First-principles data

Ba2RuTaO6 (No. 225)
functional: WC
net magnetic moment: 0.10 μB per atom

BaMnSb2 (No. 139), at 2 GPa
functional: WC
net magnetic moment: 0.00 μB per atom

IrCo3Si4 (No. 6)
functional: r2SCAN meta-GGA
net magnetic moment: 0.16 μB per atom

CrPS3 (No. 12)
functional: rVV10
net magnetic moment: 0.56 μB per atom

TaNbTiVO8 (No. 8)
functional: r2SCAN meta-GGA
net magnetic moment: 0.22 μB per atom

Pb2NiWO6 (No. 225), uniaxially strained by -2% along [001]
functional: DFT (PBEsol)
net magnetic moment: 0.20 μB per atom

PbCaRu2O6 (No. 121)
functional: SCAN
net magnetic moment: 0.07 μB per atom

Cd4Mn2S3Se3 (No. 156)
functional: revTPSS
net magnetic moment: 0.83 μB per atom

CoZnO2 (R-3m), started as R-3m
functional: PBE+U
remark: not the ground state
net magnetic moment: 0.75 μB per atom

AgCo2 (No. 164), in the RhCo2 lattice
functional: DFT (PBEsol)
net magnetic moment: 1.09 μB per atom

TaFePtNi (P4mm)
functional: DFT (PBE)
net magnetic moment: 0.87 μB per atom

Eu2GaAl3 (No. 166)
functional: DFT (PBEsol)
net magnetic moment: 2.32 μB per atom

La2FeAlO6 (R-3), -1.5% biaxial strain in the (0001) plane
functional: DFT (PBE)
remark: not the ground state
net magnetic moment: 0.50 μB per atom

Fe2CoAl (No. 123), +4.5% shear deformation between [110] and [001]
functional: DFT (PBEsol)
net magnetic moment: 1.37 μB per atom

FeCoGa2 (No. 123)
functional: DFT (PBEsol)
net magnetic moment: 0.09 μB per atom

KCr2TiF11 (No. 12)
functional: r2SCAN meta-GGA
net magnetic moment: 0.40 μB per atom